Calculations on tetragonal AgAlGeO4 (I-4) with MACE-MPA-0 (machine-learned potential) yield a min. optical phonon freq. at Γ (imag. as negative) of 58.25 1/cm.